Calculated properties

ωB97M-V/C-PCM//B3LYP-D4 run on the aqueous cleavage of the Si-N bond of Si(NHSiH3)2F-NHSiH3 (a cluster model of silicon nitride) by HF with acetic acid, 3 further explicit waters, etchant at 1 mol/L, its parts already together, associative path (remark: this method missed its lab check; in ωB97M-V/SMD it lies below a neighboring minimum, so is no barrier from that side) finished: Gibbs energy ΔG of transition state 2 (transfer of hydrogen) relative to the infinitely separated reactants at 25 °C = 29.9 kJ mol⁻¹
r2SCAN+rVV10 run on a-Al₂O₃ (7.2 OH/nm²), reaction C6H5S* + H2 → PhSH + H* at a full inhibitor layer of benzenethiol (bound by PhSH + OH* → C6H5S* + H2O; 2.7 per nm²), 1.11 nm² cell (remark: this method missed its lab check on layers' densities and losses; one patch of a glass that a learned potential made; the reference surface relaxed to a lower form; the slab has a lower form) finished: final-state energy with products adsorbed, relative to reactants at infinite separation = 0.77 eV, ΔE, separated reactants → separated products = 1.75 eV, byproduct desorption energy, E_des = 0.97 eV
HSE06 on r2SCAN geometries run on amorphous mixed oxide of indium, gallium and zinc in the atomic proportions 3:1:1, O atom (bonded to 3 In and 1 Zn; 3.29 Å from the defect) at an O vacancy (charge 0; the missing O was bonded to 2 In and 2 Zn; nearest metals In at 1.8 Å, Zn at 2.0 Å, Zn at 2.1 Å, In at 2.4 Å and Zn at 3.2 Å) (remark: such values missed their lab check; a learned potential made the glass) finished: ¹⁷O C_Q = -2.40 MHz
optB88-vdW//rev-vdW-DF2 run on elementary step HF* → F* + H* on the Al-terminated (110) surface of γ-phase TiAl (remark: not checked against measurements) finished: ΔrE for separately adsorbed species = -1.85 eV
ωB97X-D3(BJ) run on gaseous TeOBr2⁺, doublet, cation of: dibromooxotellurium finished: harmonic vibrational wavenumber (mode 1 of 6, in increasing order) = 96 1/cm, harmonic vibrational wavenumber (mode 2 of 6, in increasing order) = 117 1/cm, harmonic vibrational wavenumber (mode 3 of 6, in increasing order) = 160 1/cm, harmonic vibrational wavenumber (mode 4 of 6, in increasing order) = 303 1/cm, harmonic vibrational wavenumber (mode 5 of 6, in increasing order) = 306 1/cm, harmonic vibrational wavenumber (mode 6 of 6, in increasing order) = 641 1/cm
LAK + Boltzmann transport with a constant mean free path run on TaNi₂ (space group I4/mmm), r2SCAN structure (remark: the same calculation in r2SCAN missed its lab check; the lattice has imaginary phonons at 295 K in one or more functionals) finished: ordinary RH (B ∥ a, B → 0, 295 K) = 0.863 ×10⁻¹⁰ m³/C, low-field ordinary Hall coefficient RH at 295 K for B ∥ c = 1.30 ×10⁻¹⁰ m³/C, direction-averaged ordinary low-field Hall coefficient RH at 295 K (negative for electrons) = 1.01 ×10⁻¹⁰ m³/C
LAK ΔSCF on r2SCAN geometries run on amorphous mixed oxide of indium, gallium and zinc in the atomic proportions 3:1:2, In atom (neighbours O at 2.08, 2.10, 2.20, 2.21, 2.26 and 2.38 Å; nearest metal Zn at 3.11 Å; 2.81 Å from the defect) at interstitial H (charge +1; as a hydroxyl; nearest metals Ga at 2.4 Å, In at 2.6 Å, In at 2.6 Å, Zn at 2.7 Å and In at 2.8 Å) (remark: not checked against measurements; a learned potential made the glass; without the cell's charged background, about 0.2 eV higher per unit of positive charge) finished: In 3d binding energy relative to the average for indium in the defect-free film = 0.13 eV
PBEsol run on Σ5 (210)[001] symmetric tilt CSL boundary in L1₂ Al₃Sc with Al substituted by Cu, one solute atom per 1.12 nm² (remark: not checked against measurements) finished: minimum segregation energy over all sites, relative to a substitutional site in bulk Al₃Sc (negative if bound) = -0.60 eV
r2SCAN run on P-4m2 Si₃Ge with 1.9×10²⁰ Al atoms/cm³ occupying 1.56% of the Ge positions, ordered alloy, periodic array of neutral dopants, at the undoped r2SCAN lattice, no spin-orbit coupling (remark: the same calculation in HSE06 missed its lab check) finished: optical mass for E ∥ c in the rigid-band model of the undoped crystal at matched hole density = 0.312 m₀, m_opt,⊥c of the pristine host under rigid-band hole doping to the same carrier concentration = 0.317 m₀
HSE06-D3//r2SCAN+rVV10 run on adsorbed MoO₂Cl₂ on rutile SnO₂(110) after fluorination to 4.7 terminal plus 4.7 bridging F per nm², coverage 0.78 per nm², reacted: MoO2FCl2 (with F from the surface, on F and Sn) (remark: not checked against measurements; depends on the slab's thickness; other products may be lower) finished: energy change on reactive adsorption of the gas-phase molecule (negative if exothermic) = -0.82 eV
HSE06 ΔSCF on r2SCAN+rVV10 geometries run on clean Si(100)-p(2×2) surface with asymmetric dimers, Cl atom (bonded to Si of the surface) of the adsorbed product of the step MoO2Cl2 → MoO2Cl* + Cl*, coverage 0.85 per nm² (remark: its lab check passed, but had no case like this; the product may have lower forms; less sure, as electrons probably drifted into a level that the hole pulls down) finished: chlorine 2p3/2 ionisation energy referred to the adsorbate-free surface's vacuum level after calibration against a single measured line = 203.94 eV
harmonic transition-state theory on rev-vdW-DF2 run on reaction HF* + O* → OH* + F* on Mo(111) (remark: this method missed its lab check on barriers) finished: log10 of the forward rate coefficient in s⁻¹ per surface site at 200 °C, for unit coverages of the reactants = 10.2, log10 of the forward rate coefficient in s⁻¹ per surface site at 300 °C, for unit coverages of the reactants = 10.7, log10 of the forward rate coefficient in s⁻¹ per surface site at 400 °C, for unit coverages of the reactants = 11.1
ωB97M-V//ωB97X-D3(BJ) run on dissociation of MoBr(CO)₃⁺ into MoBr(CO)₂ and CO⁺ in the gas phase (remark: not checked against measurements; a ground state's spin is unsure) finished: dissociation energy D_0 = 7.78 eV
harmonic transition-state theory on RPBE//rev-vdW-DF2 run on the reaction Mo(NH3)F3* → Mo(NH3)F2* + F* on Mo/N-terminated β-Mo2N(001) finished: log10 of the rate constant of the forward reaction in s⁻¹ at 200 °C = 9.6, log10 of the rate constant of the forward reaction in s⁻¹ at 300 °C = 10.1, log10 of the rate constant of the forward reaction in s⁻¹ at 400 °C = 10.5, common logarithm of the rate constant of the back reaction in s⁻¹ per site, at 300 °C and unit coverages = 8.6
LAK + Boltzmann transport with a constant mean free path run on hexagonal dinickel phosphide, r2SCAN structure (remark: not checked against measurements) finished: three-axis average of the transverse orbital MR at a field-mean free path product of 100 T nm = 1.7 %, three-axis average of the transverse orbital MR at a field-mean free path product of 1000 T nm = 47 %, longitudinal orbital MR ratio [ρ(B) − ρ(0)]/ρ(0) at Bℓ = 100 T nm, three-axis mean = 0.84 %, longitudinal orbital MR ratio [ρ(B) − ρ(0)]/ρ(0) at Bℓ = 1000 T nm, three-axis mean = 20 %
RPBE//rev-vdW-DF2 run on reaction cyclo[C(CH2CH3)CH2CH2CHCH]* → EtCpH* + H* on Ni(111), EtCpH: 1-ethylcyclopentadiene (remark: not checked against measurements) finished: ΔrE for separately adsorbed species = -0.08 eV
RPBE//rev-vdW-DF2 run on decomposition of surface-bound CH₃OH to surface-bound CH₃ and OH on silicon-terminated Mo₃Si(110) (remark: not checked against measurements) finished: ΔrE for separately adsorbed species = -1.19 eV
rev-vdW-DF2 run on elementary step H* + Ti(CH₃CH(CH₂)CH₃)F₃* → CH₃CH(CH₃)CH₃* + TiF₃* on Al₃Ti(110) (Al termination) (remark: this method puts whole depositions too far uphill) finished: ΔrE for separately adsorbed species = 0.01 eV
r2SCAN+rVV10 run on parallel bilayer of BN in Ab Ab stacking, at -1% biaxial strain, sites lettered from the bottom, anions in capitals (remark: not checked against measurements) finished: energy relative to Ab Bc stacking = 27.37 meV per unit cell, interlayer distance between facing atomic planes = 3.566 angstrom
r2SCAN run on amorphous-phase InGaZnO₄, O atom (bonded to 1 Ga and 3 Zn; 2.89 Å from the defect) at an O vacancy holding two H (charge +2; as one H on metal and a hydroxyl; the missing O was bonded to 3 In and 1 Ga; nearest metals In at 2.1 Å, In at 2.2 Å, Ga at 2.3 Å, In at 2.4 Å and Ga at 3.4 Å) (remark: such values missed their lab check; a learned potential made the glass; the sign means little, as η is near 1) finished: ¹⁷O C_Q = 4.04 MHz, quadrupolar asymmetry parameter ηQ = 0.90
r2SCAN+rVV10 run on isolated slab with 6 metal-atom layers built from bulk ferroelectric Pca21 HfO₂ in the (001) orientation, polar axis c, with 1 HCl taken up on each face per 26 Å² cell, faces named by its polarization as cut (remark: not checked against measurements) finished: parent bulk phase energy with the monoclinic (P21/c) bulk set to zero = 44.8 meV per cation
LC-ωPBE-D3(BJ)/SMD//B3LYP-D4 with no outer waters run on the aqueous conversion of [RuO(HO2)2(O2)(H2O)] (trigonal bipyramidal, triplet, ligand bound by 3 O, protonated at O ×2) to [RuO(HO2)2(O2)] (trigonal bipyramidal, singlet, ligand bound by 4 O, protonated at O ×2), balanced by liquid water; ligand, in any protonation state: peroxide (remark: not checked against measurements; a ligand is largely a radical, so the oxidation state is only formal) finished: standard ΔG at 25 °C = 14.7 kJ mol⁻¹
scalar-relativistic CCSD(T) run on an isolated pair of neutral In and Hg atoms, lowest electronic state found, head-on collision, by centre-of-mass energy (remark: not checked against measurements) finished: apsis of the collision at 1 eV = 2.317 angstrom, apsis of the collision at 3 eV = 2.101 angstrom, apsis of the collision at 10 eV = 1.830 angstrom, apsis of the collision at 30 eV = 1.572 angstrom, apsis of the collision at 100 eV = 1.286 angstrom, apsis of the collision at 300 eV = 1.024 angstrom
DD-PBE0 on HSE06 geometries run on 4H-SiC (space group P63mc), Cl on C's site, 4H polytype, charge 0, spin 1/2, on the hexagonal site of C, about Cs symmetry, nucleus: Si with 4 C at 1.88 to 1.91 Å and 1 Si at 2.64 Å, 2.64 Å from the atom with the most spin, mean of 2 alike finished: site spin magnetisation (Voronoi-cell integration) = 0.057 electrons
CCSD(T)//PBE0-D3(BJ) run on gas-phase reaction InEt2(hmds) → InEt2 + hmds, hmds: bis(trimethylsilyl)amido (remark: not checked against measurements) finished: enthalpy of bond dissociation at 298 K = 364.6 kJ mol⁻¹
PBEsol (partly with r2SCAN force constants) + T-matrix and Boltzmann transport run on cubic indium oxide, In vacancy, S6-symmetric In site, charge -3, no free-carrier scattering (remark: the same calculation in r2SCAN missed its lab check on dopants that give free carriers; the defect's scattering is probably a little low; a lower structure may have been missed; this charge state may not be the stable one) finished: threshold defect concentration (10% decrease in lattice thermal conductivity κ_lat, 300 K) = 1.9e+19 per cm³, threshold defect concentration (50% decrease in lattice thermal conductivity κ_lat, 300 K) = 2.9e+20 per cm³
r2SCAN+rVV10 run on Sr-doped rutile TiO₂ with 1 Sr replacing Ti and 1 O vacancy per 16 formula units, lowest arrangement found, stress-free, space group Cm (remark: not checked against measurements; the rutile cell is partly reconstructed; the rutile cell can't hold a distortion that may lower it) finished: O character of the VBM = 0.97, Ti contribution to the conduction band minimum = 0.94, O contribution to the conduction band minimum = 0.06
r2SCAN + transition-state theory with a kT/h prefactor run on near-interface N dangling bond back-bonded to three Ga for SiO₂ on polar GaN faces, 0.8 Å into the GaN from interface 2, the N face, (000-1), of GaN against SiO2, total charge 0, reaction: N• + H2 → N-H + H (remark: one path at one site in one model; not checked against measurements) finished: log10 kr (s⁻¹, ZPE-corrected, T = 125 °C) = 5.3, log10 kr (s⁻¹, ZPE-corrected, T = 400 °C) = 8.6
B2GP-PLYP-D3(BJ)//ωB97X-D3(BJ) run on gas-phase dissociative ionization e⁻ + GaCl2(NHtBu) → GaCl(NHtBu)⁺ + Cl + 2 e⁻ (remark: not checked against measurements) finished: thermochemical threshold at 0 K = 11.20 eV
PBE0-D3(BJ)//ωB97X-D3(BJ) run on an intermediate of the gas-phase ligand exchange Rh(CH2CHCHCH2)Cp + Al(CH3)3 → Rh(CH2CHCHCH2)(CH3) + Al(CH3)2Cp, singlet, with both the old and the new bonds (remark: not checked against measurements) finished: enthalpy relative to the separated reactants at 298 K = 23.2 kJ mol⁻¹
B2GP-PLYP-D3(BJ)//ωB97X-D3(BJ) run on gas-phase dissociative ionization e⁻ + GeMe3I → GeMe3⁺ + I + 2 e⁻ (remark: not checked against measurements) finished: thermochemical threshold at 0 K = 9.48 eV
RPBE ΔSCF on r2SCAN+rVV10 geometries run on bare RuAl(110), surface Ru atom (bonded to 6 Al and 4 Ru, and to Mo of the adsorbate; 0.2 Å below the adsorbate-free surface's top heavy atom) beside reacted MoF6 (split into F5Mo (on Al and Ru) and F (on Al and Ru)), coverage 1.00 per nm² (remark: its lab check passed, but had no case like this; other products may be lower) finished: Ru 3d5/2 relative binding energy (substrate line set to zero) = 0.79 eV